| Crystal | Space group | System | Theory | Remark | Result |
|---|---|---|---|---|---|
| cubic Laves phase TaCo2 | - | - | SevenNet-l3i5 (machine-learned potential) | - | longitudinal speed of sound in a polycrystal 5.299 km/s; transverse speed of sound in a polycrystal 2.457 km/s; elastic Debye temperature 353.4 K |
| rhombohedral In2NAs | R3m, #160 | in the In2NSb lattice | PBEsol | - | density of states within about 0.2 eV of the Fermi level 0.283 states/eV per atom |
| monoclinic MgCd2Sn2O5 | Cm, #8 | - | PBEsol | - | mean electron effective mass 0.58 m_e |
| orthorhombic Al2SiO5 | Pnnm, #58 | under +5.4% shear between [100] and [001] | optPBE-vdW | doubtful: the differences between the cells may be largely numerical noise or rounding | mean electron effective mass 0.47 m_e |